Calculated properties

Compound	System	Theory	Remark	Result
cleavage of the Si–N bond of the silicon nitride cluster model Si(NHSiH₃)₃-NH₂ by HF in aqueous solution	3 further explicit waters, etchant at 1 mol/L, associative path	ωB97M-V/C-PCM//B3LYP-D4	this method missed its lab check; ωB97M-V's Si-N barriers are far below those from measured etch rates	Gibbs energy barrier at 25 °C (largest rise from the reactants or any minimum reached first) 24.3 kJ/mol; log10 of the Eyring rate per bond in s⁻¹ (25 °C, 1 mol/L of etchant) 8.5
Si-Si bond cleavage in SiH₂(OH)-SiH₂OH (a cluster model of silicon) by OH⁻ in aqueous solution	3 further explicit waters, etchant at 1 mol/L, an alternative to the lowest path found, associative path	r²SCAN-D4/SMD//B3LYP-D4	this method missed its lab check	Gibbs energy barrier at 25 °C (largest rise from the reactants or any minimum reached first) 68.1 kJ/mol
aqueous cleavage of the Ga-O bond of Ga(OH)2(H2O)-OSi(OH)3 (a cluster model of a silicate of Ga) by water	3 further explicit waters, in pure water, hydrolysis	ωB97M-V/C-PCM//B3LYP-D4	this method missed its lab check; rough, as its top isn't a saddle; the metal has fewer neighbors than in many solids, so may react far more easily than its film; the metal may hold too few waters; ωB97M-V's barriers on metals are below measured ones; forms with a further bridge, which can be much lower, were left out	Gibbs energy barrier at 25 °C (largest rise from the reactants or any minimum reached first) 33.4 kJ/mol; log10 of the Eyring rate per bond in s⁻¹ (25 °C, in pure water) 6.9
aqueous scission of the silicon–oxygen bond in Si(OSiH₃)F₂-OSiH₃ (a molecular model for SiO₂) by H₃PO₄ in the presence of H₃O⁺	3 further explicit waters, etchant at 1 mol/L, its parts already together, associative path	ωB97M-V/SMD//B3LYP-D4	this method missed its lab check	Gibbs energy barrier at 25 °C (largest rise from the reactants or any minimum reached first) 61.8 kJ/mol; log10 of the Eyring rate per bond in s⁻¹ (25 °C, 1 mol/L of preassociated etchant) 2.0
rupture of the Si–N linkage of Si(NHSiH₃)₂F–NHSiH₃ (a molecular model of silicon nitride) on reaction with the F⁻ ion in water	3 further explicit waters, etchant at 1 mol/L, associative path	LC-ωPBE-D3(BJ)/SMD//B3LYP-D4	this method missed its lab check; ωB97M-V's Si-N barriers are far below those from measured etch rates	Gibbs energy barrier at 25 °C (largest rise from the reactants or any minimum reached first) 88.9 kJ/mol; log10 of the Eyring rate per bond in s⁻¹ (25 °C, 1 mol/L of etchant) -2.8
aqueous cleavage of the Ga-O bond of Ga(OH)2(H2O)-OZn(OH)(H2O)2 (a cluster model of an oxide of In, Ga, Zn or Sn, such as IGZO or ITO) by oxalic acid	3 further explicit waters, etchant at 1 mol/L, a path on which the metal first binds the new group	ωB97M-V/C-PCM//B3LYP-D4	this method missed its lab check; rough, as its top isn't a saddle; the metal has fewer neighbors than in many solids, so may react far more easily than its film; the metal may hold too few waters; ωB97M-V's barriers on metals are below measured ones; forms with a further bridge, which can be much lower, were left out	Gibbs energy barrier at 25 °C (largest rise from the reactants or any minimum reached first) 37.2 kJ/mol; log10 of the Eyring rate per bond in s⁻¹ (25 °C, 1 mol/L of etchant) 6.3
aqueous cleavage of the Si-Sb bond of SiH2(OH)-SbH2 (a cluster model of antimony-doped silicon) by OH⁻	3 further explicit waters, etchant at 1 mol/L, associative path	ωB97M-V/C-PCM//B3LYP-D4	this method missed its lab check	Gibbs energy barrier at 25 °C (largest rise from the reactants or any minimum reached first) 51.3 kJ/mol; log10 of the Eyring rate per bond in s⁻¹ (25 °C, 1 mol/L of etchant) 3.8
aqueous Ge–N bond cleavage by H₂O₂ (O–O bond intact) in the Ge(OH)₃-NH₂ cluster model of an oxidized germanium nitride surface	3 further explicit waters, etchant at 1 mol/L, associative path	LC-ωPBE-D3(BJ)/SMD//B3LYP-D4	this method missed its lab check	Gibbs energy barrier at 25 °C (largest rise from the reactants or any minimum reached first) 48.8 kJ/mol; log10 of the Eyring rate per bond in s⁻¹ (25 °C, 1 mol/L of etchant) 4.2
aqueous-phase Si–O bond cleavage by H2O in the Si(OH)₃-OGe(OH)₃ model cluster for the oxide of SiGe	3 further explicit waters, in pure water, an alternative to the lowest path found, associative path	LC-ωPBE-D3(BJ)/SMD//B3LYP-D4	this method missed its lab check	Gibbs energy barrier at 25 °C (largest rise from the reactants or any minimum reached first) 78.7 kJ/mol
reaction of F⁻ with the Si(SiH₃)₃–Cl cluster model of halogen-etched Si that breaks the Si–Cl bond in water	6 further explicit waters, etchant at 1 mol/L, associative path	ωB97M-V/SMD//B3LYP-D4	this method missed its lab check; rough, as its top isn't a saddle	Gibbs energy barrier at 25 °C (largest rise from the reactants or any minimum reached first) 52.1 kJ/mol; log10 of the Eyring rate per bond in s⁻¹ (25 °C, 1 mol/L of etchant) 3.7; log10 of the second-order Eyring rate constant per bond in L mol⁻¹ s⁻¹ (25 °C, dilute limit) 8.5
aqueous cleavage of the Si-O bond of Si(OH)3-OC2H5 (a cluster model of deposited SiO2) by F⁻	3 further explicit waters, etchant at 1 mol/L, associative path	ωB97M-V/SMD//B3LYP-D4	this method missed its lab check	Gibbs energy barrier at 25 °C (largest rise from the reactants or any minimum reached first) 74.6 kJ/mol; log10 of the Eyring rate per bond in s⁻¹ (25 °C, 1 mol/L of etchant) -0.3; log10 of the second-order Eyring rate constant per bond in L mol⁻¹ s⁻¹ (25 °C, dilute limit) -0.3
the aqueous cleavage of the B-O bond of B(OH)2-OSi(OH)3 (a cluster model of borosilicate glass) by HF	3 further explicit waters, etchant at 1 mol/L, an alternative to the lowest path found, associative path	ωB97M-V/SMD//B3LYP-D4	this method missed its lab check	Gibbs energy barrier at 25 °C (largest rise from the reactants or any minimum reached first) 50.6 kJ/mol